We ran DFT (r2SCAN) on TaPd4Zn5 (P4/mmm) and found that its resistivity times mean free path along worst axis is 14.4 ×10⁻¹⁶ Ω m².
We ran DFT (r2SCAN) on hexagonal Mg3NiIn3Ge2 (P-62m) and found that its resistivity times mean free path along worst axis is 40.6 ×10⁻¹⁶ Ω m².
When SrIr2GeSi (I4mm) is calculated with DFT (r2SCAN), the resistivity times mean free path along worst axis is 25.5 ×10⁻¹⁶ Ω m².
When monoclinic Ag5In2 (C2/c) is calculated with DFT (r2SCAN), the resistivity times mean free path along worst axis is 13.7 ×10⁻¹⁶ Ω m².
When tetragonal Au2Zn4Sn (P4_2/mnm) is calculated with DFT (r2SCAN), the resistivity times mean free path along worst axis is 14.4 ×10⁻¹⁶ Ω m².
When orthorhombic Y3ScSb4 (Cmmm) is calculated with r2SCAN+rVV10, the resistivity times mean free path along worst axis is 75.3 ×10⁻¹⁶ Ω m².
We ran DFT (r2SCAN) on tetragonal Ti2Cu2In (P4/mbm) and found that its resistivity times mean free path along worst axis is 127 ×10⁻¹⁶ Ω m².
We ran DFT (r2SCAN) on hexagonal Laves phase YOs2 and found that its resistivity times mean free path along worst axis is 12.6 ×10⁻¹⁶ Ω m².
When tetragonal Fe2RhPd (P4/mmm) is calculated with DFT (r2SCAN), the resistivity times mean free path along worst axis is 9.50 ×10⁻¹⁶ Ω m² and the spin polarisation of current is 48 %.
When monoclinic NiAu5In4 (C2/m) is calculated with DFT (r2SCAN), the resistivity times mean free path along worst axis is 17.0 ×10⁻¹⁶ Ω m².
We ran DFT (r2SCAN) on tetragonal Ir3Zn (I4/mmm) and found that its resistivity times mean free path along worst axis is 14.2 ×10⁻¹⁶ Ω m².
We ran DFT (r2SCAN) on trigonal YMg2Ga3 (P-3m1) and found that its resistivity times mean free path along worst axis is 11.9 ×10⁻¹⁶ Ω m².
We ran DFT (r2SCAN) on Ti5Nb2Mo5 (C2/m) and found that its resistivity times mean free path along worst axis is 17.3 ×10⁻¹⁶ Ω m².
When rhombohedral SrCa2Ag2Al7 (R-3m) is calculated with DFT (r2SCAN), the resistivity times mean free path along worst axis is 29.6 ×10⁻¹⁶ Ω m².
When orthorhombic La2Ni5Zn5 (Pmmm) is calculated with DFT (r2SCAN), the resistivity times mean free path along worst axis is 19.7 ×10⁻¹⁶ Ω m².
We ran DFT (r2SCAN) on orthorhombic Ti5Rh (Cmmm) and found that its resistivity times mean free path along worst axis is 20.5 ×10⁻¹⁶ Ω m².
When tetragonal Rb4RhAsCl12 (P4/mmm) is calculated with r2SCAN+rVV10, the resistivity times mean free path along worst axis is 416 ×10⁻¹⁶ Ω m² and the spin polarisation of current is -38 %.
We ran DFT (r2SCAN) on monoclinic Pd3Pt2Cu4 (C2/m) and found that its resistivity times mean free path along worst axis is 14.8 ×10⁻¹⁶ Ω m².
When tetragonal YMg3Zn4 (P4/mmm) is calculated with DFT (r2SCAN), the resistivity times mean free path along worst axis is 15.7 ×10⁻¹⁶ Ω m².
We ran DFT (r2SCAN) on tetragonal Y3Si2 (P4/mbm) and found that its resistivity times mean free path along worst axis is 37.4 ×10⁻¹⁶ Ω m² and its spin polarisation of current is 34 %.
We ran r2SCAN+rVV10 on monoclinic CsTcBr6 (C2/m) and found that its resistivity times mean free path along worst axis is 307 ×10⁻¹⁶ Ω m² and its spin polarisation of current is 6 %.
We ran DFT (r2SCAN) on Y3Ag3Ge2Si (P-62m) and found that its resistivity times mean free path along worst axis is 246 ×10⁻¹⁶ Ω m².
When monoclinic Ca2Ni2Si (C2/c) is calculated with DFT (r2SCAN), the resistivity times mean free path along worst axis is 56.5 ×10⁻¹⁶ Ω m².
We ran DFT (r2SCAN) on tetragonal U3Si2C2 (I4/mmm) and found that its resistivity times mean free path along worst axis is 57.3 ×10⁻¹⁶ Ω m² and its spin polarisation of current is -28 %.